{"formula": "silicon (100)-(2×1) surface, dimer dangling bonds each saturated by one H", "case": "reaction Si-H* + GaMe3 → Si-GaMe2* + CH4 (ligand exchange on a hydrogen-ended surface), surface supercell of 1.18 nm²", "xc": "HSE06-D3(BJ)//r2SCAN+rVV10", "remark": "not checked against measurements", "activation barrier (from the adsorbed state) [eV]": 1.08, "transition-state energy (relative to the separated reactants) [eV]": 0.53, "reverse barrier (from the adsorbed products) [eV]": 1.78, "overall barrier (largest rise from any state to a later one, desorption included) [eV]": 1.08}
{"formula": "a-Si3N4 with 4.3 F/nm² and 4.3 NH/nm²", "case": "reaction BuSH → SBu* + H* (by S-H scission, opening one of the surface's Si-N bonds; BuSH = butanethiol), supercell area of 1.16 nm²", "xc": "r2SCAN+rVV10", "remark": "this method missed its lab check on barriers; its edge-sharing tetrahedra may be unusually reactive; one patch of a glass that a learned potential made; the slab has a lower form", "activation barrier (from the adsorbed state) [eV]": 0.97, "transition-state energy (relative to the separated reactants) [eV]": 0.27}
{"formula": "clean Ir(111)", "case": "reaction Ru(tmm)(CO)3 → C7H5O3Ru* + H* (by C-H scission; Ru(tmm)(CO)3 = tricarbonyl(trimethylenemethane)ruthenium), supercell area of 1.02 nm²", "xc": "optB88-vdW//r2SCAN+rVV10", "remark": "r2SCAN+rVV10 missed its lab check on barriers; the adsorbed molecule has a nearly broken bond", "activation barrier (from the adsorbed state) [eV]": 0.86}
{"formula": "Cl-covered Ge(111)", "case": "reaction SiH4(g) + Cl* → H* + SiH3Cl(g) (exchange with a surface group; the two bonds swap partners) at a surface Ge atom, 1.25 nm² cell", "xc": "rev-vdW-DF2//r2SCAN+rVV10", "remark": "not checked against measurements", "activation barrier (from the adsorbed state) [eV]": 1.64, "transition-state energy (relative to the separated reactants) [eV]": 1.51, "reverse barrier (from the adsorbed products) [eV]": 1.93, "overall barrier (largest rise from any state to a later one, desorption included) [eV]": 1.64}
{"formula": "otherwise clean Si0.5Ge0.5(001)-2×1, strained to the lattice of Si (−2.0%)", "case": "reaction SiH2CH3* → SiH(CH3)* + H* (decomposition of an adsorbed fragment; the group's H moves to a surface Si atom that is three or more bonds from its site, and its Si atom bonds to a surface Ge atom that is two bonds from its site) at the two atoms of one dimer (Si-SiH2CH3 and Si-H), 2.36 nm² cell", "xc": "r2SCAN+rVV10", "remark": "this method missed its lab check on barriers; a spin crossing wasn't calculated; a state with two lone dangling bonds may have a lower, spin-polarized form; a structure isn't fully relaxed; one random arrangement of the alloy", "activation barrier (from the start of the path) [eV]": 0.99, "reverse barrier [eV]": 1.23}
{"formula": "amorphous SiO2 with a surface OH concentration of 4.1 per nm²", "case": "reaction O-H* + O-W(NtBu)2(NMe2)* → (O)2W(NtBu)2* + HNMe2 (later ligand exchange; following O-H* + W(NtBu)2(NMe2)2 → O-W(NtBu)2(NMe2)* + HNMe2; the grafted W is bonded to one O of the surface), surface supercell of 1.45 nm²", "xc": "r2SCAN+rVV10", "remark": "this method missed its lab check on barriers; may be largely strain; one patch of a glass that a learned potential made", "activation barrier [eV]": 0.70, "reverse barrier (from the adsorbed products) [eV]": 0.71, "overall barrier (largest rise from any state to a later one, desorption included) [eV]": 0.77}
{"formula": "chlorinated monoclinic HfO2(-111), with 2.3 terminal Cl and 6.9 bridging Cl per nm²", "case": "etch step *HfCl2 + HCl(g) → *HfCl2-Cl + H (on 1 O) (HCl splitting its H-Cl bond), at a site where one Hf atom starts bonded to O at 1.98, O at 2.03, O at 2.06, O at 2.17, O at 2.31, Cl at 2.42, Cl at 2.73 Å, 1.31 nm² cell", "xc": "rev-vdW-DF2//r2SCAN+rVV10", "remark": "not checked against measurements; includes the strain of a crowded layer", "activation barrier (from the adsorbed state) [eV]": 2.20, "transition-state energy (relative to the separated reactants) [eV]": 1.94, "reverse barrier [eV]": 0.09, "overall barrier (largest rise from any state to a later one) [eV]": 2.20}
{"formula": "clean Ru(0001)", "case": "reaction C6H15O3Si* + H2 → Si(nPr)(OMe)3 + H* at a full inhibitor layer of trimethoxy(propyl)silane (bound by Si(nPr)(OMe)3 → SiC6H15O3* + ½ H2; 1.9 per nm²), supercell area of 1.57 nm²", "xc": "rev-vdW-DF2//r2SCAN+rVV10", "remark": "r2SCAN+rVV10 missed its lab check on layers' densities and losses; a barrierless path may exist; a higher saddle may lie on the way; the adsorbed molecule has a nearly broken bond; the reference surface relaxed to a lower form", "activation barrier (from the adsorbed state) [eV]": -0.01}
{"formula": "amorphous Al2O3 (7.2 OH/nm²)", "case": "etch step *Al + *OH + HCl(g) → *Al-Cl + H2O(g) (HCl turning OH into H2O), cell area 1.11 nm²", "xc": "ωB97M-V//r2SCAN+rVV10", "remark": "not checked against measurements; a higher saddle may lie on the way; one patch of a glass that a learned potential made; the saddle covers only a later part of the step; the surface is metastable, as it has a lower form", "activation barrier (from the start of the path) [eV]": 0.18, "transition-state energy (relative to the separated reactants) [eV]": -0.46, "overall barrier (largest rise from any state to a later one, desorption included) [eV]": 0.36}
{"formula": "AlN(0001) with 0.75 ML NH2 + 0.25 ML NH3 on the surface Al atoms", "case": "reaction N-H* + Hf(MeCp)2Me(OMe) → N-Hf(MeCp)2Me* + MeOH (with that N pulled off the surface, so that the unit has no bond to the surface; Hf(MeCp)2Me(OMe) = methoxo(methyl)bis(methylcyclopentadienyl)hafnium), supercell area of 1.00 nm²", "xc": "HSE06-D3(BJ)//r2SCAN+rVV10", "remark": "r2SCAN+rVV10 missed its lab check on barriers; a higher saddle may lie on the way; the polar slab has an unscreened field", "activation barrier (from the adsorbed state) [eV]": 2.57, "transition-state energy (relative to the separated reactants) [eV]": 1.66}
{"formula": "Mo native oxide, modeled as a-MoO3 with 4.1 OH/nm²", "case": "reaction Hf(NMe2)4 → Hf(NMe2)3* + NMe2* (Hf(NMe2)4 = tetrakis(dimethylamido)hafnium) at a full inhibitor layer of ethanol (bound by EtOH + OH* → C2H5O* + H2O; 3.4 per nm²), less one molecule per cell,, supercell area of 1.46 nm²", "xc": "r2SCAN+rVV10", "remark": "not checked against measurements; a structure isn't fully relaxed; from a constrained structure, not a true saddle; one patch of a glass that a learned potential made", "activation barrier (from the adsorbed state) [eV]": 0.54}
{"formula": "H-covered In0.5Ga0.5P(001)-2×2", "case": "reaction PH3(g) + H* → PH2* + H2(g) (exchange with a surface group; the molecule's H atom bonds to the surface group's H atom, and the rest of the molecule stays on the surface) at a surface P atom, one H on each dimer, 1.28 nm² cell", "xc": "rev-vdW-DF2//r2SCAN+rVV10", "remark": "not checked against measurements; one random arrangement of the alloy", "activation barrier (from the adsorbed state) [eV]": 1.52, "transition-state energy (relative to the separated reactants) [eV]": 1.18, "reverse barrier (from the adsorbed products) [eV]": 0.80, "overall barrier (largest rise from any state to a later one, desorption included) [eV]": 1.52}
{"formula": "clean Cu(111)", "case": "reaction SiH(NMe2)3 → SiH(NMe2)2* + NMe2* (SiH(NMe2)3 = tris(dimethylamino)silane), supercell area of 0.88 nm²", "xc": "optB88-vdW//r2SCAN+rVV10", "remark": "r2SCAN+rVV10 missed its lab check on barriers", "activation barrier (from the adsorbed state) [eV]": 1.04, "transition-state energy (relative to the separated reactants) [eV]": 0.13}
{"formula": "α-AlF3(01-12) at its sixfold site", "case": "ligand transfer F* + Si(CH3)4 → CH3* + SiF(CH3)3, which hands CH3 to a top Al atom (originally bonded to 6 F), 1.92 nm² cell", "xc": "r2SCAN+rVV10", "remark": "this method missed its lab check on barriers; a lower path may exist", "activation barrier (from the adsorbed state) [eV]": 2.41, "transition-state energy (relative to the separated reactants) [eV]": 1.47, "reverse barrier (from the adsorbed products) [eV]": 1.31}
{"formula": "clean Mo(110)", "case": "reaction C2F3O* → CF3* + CO* at a full inhibitor layer of CF3COOH (bound by CF3COOH → C2OF3* + O* + ½ H2; 3.9 per nm²), supercell area of 1.54 nm²", "xc": "optB88-vdW//r2SCAN+rVV10", "remark": "r2SCAN+rVV10 missed its lab check on layers' densities and losses", "activation barrier [eV]": 1.79}
{"formula": "clean GaAs(001) with α-type c(4×4) reconstruction", "case": "reaction AsH3(g) → AsH2* + H* (dissociative adsorption; AsH2 goes to the Ga atom and H to the As atom) at the two atoms of one dimer (bare Ga and bare As), the block's central dimer, A_cell = 1.28 nm²", "xc": "HSE06-D3(BJ)//r2SCAN+rVV10", "remark": "r2SCAN+rVV10 missed its lab check on barriers", "activation barrier (from the adsorbed state) [eV]": 1.22, "transition-state energy (relative to the separated reactants) [eV]": 0.42, "reverse barrier [eV]": 1.23}
{"formula": "otherwise H-terminated 4H-SiC(000-1) with bilayer steps", "case": "reaction SiH2(g) + CH3* → CH2(SiH3)* (insertion in a surface bond) at a surface Si atom at a step's edge, with an H-terminated Si neighbour, 2.62 nm² supercell", "xc": "ωB97M-V//r2SCAN+rVV10 with a CCSD(T) cluster correction", "remark": "not checked against measurements", "activation barrier (from the adsorbed state) [eV]": 1.11, "reverse barrier [eV]": 3.15}
{"formula": "GaN(0001), with three F for every four top Ga atoms", "case": "etch step *GaF + HF(g) → *GaF-F + H (on 1 N) (HF splitting its H-F bond), initial first coordination shell of one N: four Ga neighbors at 1.95, 1.95, 1.95, 1.97 Å, in-plane cell area 1.05 nm²", "xc": "r2SCAN+rVV10", "remark": "not checked against measurements; a higher saddle may lie on the way; a lower path may exist; the polar slab has an unscreened field; the saddle covers only a later part of the step", "activation barrier (from the adsorbed state) [eV]": 1.35, "transition-state energy (relative to the separated reactants) [eV]": 0.04}
{"formula": "clean Si0.75Ge0.25(001)-(2×1), coherently strained to the Si lattice constant (−1.0%)", "case": "reaction PH3(g) → PH2* + H* (dissociative adsorption) at the two atoms of one dimer (bare Si and bare Si), surface supercell of 2.36 nm²", "xc": "rev-vdW-DF2//r2SCAN+rVV10", "remark": "r2SCAN+rVV10 missed its lab check on barriers; one random arrangement of the alloy", "activation barrier (from the adsorbed state) [eV]": 0.86, "transition-state energy (relative to the separated reactants) [eV]": -0.36, "reverse barrier [eV]": 1.70}
{"formula": "hydroxylated wurtzite ZnO(0001), OH_br density = 5.6 nm⁻² (br = bridging)", "case": "reaction O-H* + Ga(NMe2)3 → O-Ga(NMe2)2* + HNMe2 (first ligand exchange), surface supercell of 1.08 nm²", "xc": "r2SCAN+rVV10", "remark": "this method missed its lab check on barriers; a higher saddle may lie on the way; the polar slab has an unscreened field", "activation barrier (from the adsorbed state) [eV]": 0.68, "transition-state energy (relative to the separated reactants) [eV]": -1.97, "reverse barrier (from the adsorbed products) [eV]": 1.12, "overall barrier (largest rise from any state to a later one, desorption included) [eV]": 0.87}
{"formula": "clean InP(110) surface", "case": "reaction Be (adatom) + In (top layer) → Be (top layer) + In (adatom) (an adatom's exchange into the top layer), surface supercell of 1.47 nm²", "xc": "RPBE//r2SCAN+rVV10", "remark": "not checked against measurements", "activation barrier [eV]": 0.30, "reverse barrier [eV]": 1.74}
{"formula": "Cu native-oxide surrogate, Cu2O(100) with 5.6 bridging OH per square nanometer", "case": "reaction Zr(NMe2)4 → Zr(NMe2)3* + NMe2* (with further changes of bonds; Zr(NMe2)4 = tetrakis(dimethylamido)zirconium), supercell area of 1.43 nm²", "xc": "HSE06-D3(BJ)//r2SCAN+rVV10", "remark": "r2SCAN+rVV10 missed its lab check on barriers; crowded by its periodic images; includes a rearrangement of the surface; the saddle may be that of another motion", "activation barrier (from the adsorbed state) [eV]": 0.62}
{"formula": "clean Pt(111)", "case": "reaction Hf(OtBu)4 → C16H35HfO4* + H* (by C-H scission; Hf(OtBu)4 = tetrakis(tert-butoxo)hafnium), supercell area of 1.67 nm²", "xc": "RPBE//r2SCAN+rVV10", "remark": "r2SCAN+rVV10 missed its lab check on barriers; its electronic state is in doubt", "activation barrier (from the adsorbed state) [eV]": 0.85, "transition-state energy (relative to the separated reactants) [eV]": 3.09}